Simulation summary

| compound | symmetry | functional | result |
|---|---|---|---|
| intermetallic Fe2RhIr | P4/mmm | r2SCAN | EFG tensor eigenvalue Vzz for Ir 0.88 ×10²¹ V/m²; EFG asymmetry parameter η at the Ir site 0.00 |
| Hg2NbBr5 | I4mm | r2SCAN+rVV10 | EFG tensor eigenvalue Vzz for Hg -23.9 ×10²¹ V/m²; EFG asymmetry parameter η at the Hg site 0.41; magnitude of CQ(Hg) 224 MHz; highest pure quadrupole resonance frequency of mercury 115 MHz |
| Rb2NaHgF6 (rubidium sodium mercury fluoride) | I4/mmm | r2SCAN | EFG tensor eigenvalue Vzz for Hg -19.7 ×10²¹ V/m²; EFG asymmetry parameter η at the Hg site 0.00; magnitude of CQ(Hg) 185 MHz; highest pure quadrupole resonance frequency of mercury 92.4 MHz |
| Ba2Ag3AuSb4 (barium silver gold antimonide) | P-4m2 | r2SCAN+rVV10 | EFG tensor eigenvalue Vzz for Au -2.58 ×10²¹ V/m²; EFG asymmetry parameter η at the Au site 0.00 |
| Nb4Ru5Ir4 | I4/m | r2SCAN | EFG tensor eigenvalue Vzz for Ir -1.33 ×10²¹ V/m²; EFG asymmetry parameter η at the Ir site 0.48 |
| intermetallic CoPt | C2/m | r2SCAN | EFG tensor eigenvalue Vzz for Pt 6.88 ×10²¹ V/m²; EFG asymmetry parameter η at the Pt site 0.57 |
| Pd2IrO6 (palladium iridium oxide) | Pnnm | r2SCAN | EFG tensor eigenvalue Vzz for Ir -20.0 ×10²¹ V/m²; EFG asymmetry parameter η at the Ir site 0.53; magnitude of CQ(Ir) 394 MHz; highest pure quadrupole resonance frequency of iridium 206 MHz |
| Sr5Au2Bi5 | C2/m | r2SCAN+rVV10 | EFG tensor eigenvalue Vzz for Au 32.2 ×10²¹ V/m²; EFG asymmetry parameter η at the Au site 0.14; magnitude of CQ(Au) 426 MHz; highest pure quadrupole resonance frequency of gold 214 MHz |
| Nb2Ir2GaBi | I-42d | r2SCAN | EFG tensor eigenvalue Vzz for Ir -16.9 ×10²¹ V/m²; EFG asymmetry parameter η at the Ir site 0.77 |
| BaSrAuGa | Amm2 | r2SCAN | EFG tensor eigenvalue Vzz for Au -29.5 ×10²¹ V/m²; EFG asymmetry parameter η at the Au site 0.67; magnitude of CQ(Au) 390 MHz; highest pure quadrupole resonance frequency of gold 209 MHz |
| intermetallic RbAu4In2 | I4/mcm | r2SCAN | EFG tensor eigenvalue Vzz for Au -20.0 ×10²¹ V/m²; EFG asymmetry parameter η at the Au site 0.95 |
| intermetallic La2ScGa2 | C2/m | r2SCAN | EFG tensor eigenvalue Vzz for Sc -1.30 ×10²¹ V/m²; EFG asymmetry parameter η at the Sc site 0.57; magnitude of CQ(Sc) 6.89 MHz; highest pure quadrupole resonance frequency of scandium 1.43 MHz |
| intermetallic Zr2IrZn | Amm2 | r2SCAN | EFG tensor eigenvalue Vzz for Ir 24.1 ×10²¹ V/m²; EFG asymmetry parameter η at the Ir site 0.48; magnitude of CQ(Ir) 476 MHz; highest pure quadrupole resonance frequency of iridium 247 MHz |
| intermetallic Zr2MoPt | P4/mmm | r2SCAN | EFG tensor eigenvalue Vzz for Pt -28.2 ×10²¹ V/m²; EFG asymmetry parameter η at the Pt site 0.00 |
| intermetallic Ni6IrZn2 | C2/m | r2SCAN | EFG tensor eigenvalue Vzz for Ir 4.77 ×10²¹ V/m²; EFG asymmetry parameter η at the Ir site 0.21; magnitude of CQ(Ir) 94.2 MHz; highest pure quadrupole resonance frequency of iridium 47.4 MHz |
| YbOsB2 (ytterbium osmium boride) | Pnma | r2SCAN | EFG tensor eigenvalue Vzz for Os 20.9 ×10²¹ V/m²; EFG asymmetry parameter η at the Os site 0.59; magnitude of CQ(Os) 434 MHz; highest pure quadrupole resonance frequency of osmium 229 MHz; EFG tensor eigenvalue Vzz for B -0.43 ×10²¹ V/m² |
| intermetallic Ca8Ag2Ga | Cm | r2SCAN | EFG tensor eigenvalue Vzz for Ag -6.20 ×10²¹ V/m²; EFG asymmetry parameter η at the Ag site 0.82; EFG tensor eigenvalue Vzz for Ga 6.81 ×10²¹ V/m²; EFG asymmetry parameter η at the Ga site 0.10; magnitude of CQ(Ga) 28.2 MHz; highest pure quadrupole resonance frequency of gallium 14.1 MHz |
| intermetallic Ba8IrIn2 | C2/m | r2SCAN | EFG tensor eigenvalue Vzz for Ir -18.7 ×10²¹ V/m²; EFG asymmetry parameter η at the Ir site 0.36; magnitude of CQ(Ir) 370 MHz; highest pure quadrupole resonance frequency of iridium 189 MHz; EFG tensor eigenvalue Vzz for In 4.69 ×10²¹ V/m² |
| Ba2Pt6ZnB (barium platinum zinc boride) | R-3m | r2SCAN | EFG tensor eigenvalue Vzz for B 0.05 ×10²¹ V/m² |
| PtCuAu2 | P4/mmm | r2SCAN | EFG tensor eigenvalue Vzz for Pt -6.08 ×10²¹ V/m²; EFG asymmetry parameter η at the Pt site 0.00 |
| Ba4IrAg2 | C2/m | r2SCAN | EFG tensor eigenvalue Vzz for Ir -7.57 ×10²¹ V/m²; EFG asymmetry parameter η at the Ir site 0.61; magnitude of CQ(Ir) 149 MHz; highest pure quadrupole resonance frequency of iridium 79.2 MHz |
| Ba8GaGe2 (barium gallium germanide) | C2/m | r2SCAN | EFG tensor eigenvalue Vzz for Ga 2.15 ×10²¹ V/m²; EFG asymmetry parameter η at the Ga site 0.28; magnitude of CQ(Ga) 8.90 MHz; highest pure quadrupole resonance frequency of gallium 4.51 MHz; EFG tensor eigenvalue Vzz for Ge 2.43 ×10²¹ V/m²; EFG asymmetry parameter η at the Ge site 0.66 |
| Rb6HgO4 (rubidium mercury oxide) | P6_3mc | r2SCAN | EFG tensor eigenvalue Vzz for Hg -5.85 ×10²¹ V/m²; EFG asymmetry parameter η at the Hg site 0.00; magnitude of CQ(Hg) 54.8 MHz; highest pure quadrupole resonance frequency of mercury 27.4 MHz |
| intermetallic Y2Ru3Ir | P6_3/mmc | r2SCAN | EFG tensor eigenvalue Vzz for Ir -15.3 ×10²¹ V/m²; EFG asymmetry parameter η at the Ir site 0.00; magnitude of CQ(Ir) 303 MHz; highest pure quadrupole resonance frequency of iridium 151 MHz |
| BaRuIrP2 (barium ruthenium iridium phosphide) | I-4m2 | r2SCAN | EFG tensor eigenvalue Vzz for Ru 2.02 ×10²¹ V/m² |
| intermetallic YSc3Pt4 | P4/mmm | r2SCAN | EFG tensor eigenvalue Vzz for Pt 4.52 ×10²¹ V/m²; EFG asymmetry parameter η at the Pt site 0.42 |
| intermetallic FeRh2Ir | I-4m2 | r2SCAN | EFG tensor eigenvalue Vzz for Ir 2.57 ×10²¹ V/m²; EFG asymmetry parameter η at the Ir site 0.44; magnitude of CQ(Ir) 50.7 MHz; highest pure quadrupole resonance frequency of iridium 26.2 MHz |
| intermetallic HfPt6Zn | P4/mmm | r2SCAN | EFG tensor eigenvalue Vzz for Hf -2.00 ×10²¹ V/m²; magnitude of CQ(Hf) 163 MHz; highest pure quadrupole resonance frequency of hafnium 34.9 MHz |
| intermetallic LaAg3Au | P2_1/m | r2SCAN | EFG tensor eigenvalue Vzz for Au -17.7 ×10²¹ V/m²; EFG asymmetry parameter η at the Au site 0.02 |
| intermetallic Ca4IrZn3 | Pmm2 | r2SCAN | EFG tensor eigenvalue Vzz for Ir 11.4 ×10²¹ V/m²; EFG asymmetry parameter η at the Ir site 0.83; magnitude of CQ(Ir) 224 MHz; highest pure quadrupole resonance frequency of iridium 124 MHz |
| Rb2Cu3AcF12 (rubidium copper actinium fluoride) | R-3m | r2SCAN | EFG tensor eigenvalue Vzz for Rb 0.03 ×10²¹ V/m² |
| Ra2HgF8 (radium mercury fluoride) | Immm | r2SCAN | EFG tensor eigenvalue Vzz for Hg 8.09 ×10²¹ V/m²; EFG asymmetry parameter η at the Hg site 0.48; magnitude of CQ(Hg) 75.7 MHz; highest pure quadrupole resonance frequency of mercury 39.3 MHz |